Simulation summary

Q: What does r2SCAN give for the (10-11) surface of Sc2Ti3Sn3 in P6_3/mcm (remark: perhaps lowered by a distortion)?
A: The surface energy is 0.99 J/m2.

Q: What does r2SCAN give for the (0001) surface of SnGeO3 in R-3?
A: The surface energy is 0.03 J/m2.

Task: estimate the r²SCAN+rVV10 result for the (310) surface of ordered In0.2Al0.8Sb in I-4 (remark: perhaps lowered by a distortion).
Answer: surface energy 0.80 J/m2

Task: estimate the r2SCAN result for the (100) surface of ordered PtHg0.25Zn0.75 in Pmmm (alternative termination).
Answer: surface energy 1.22 J/m2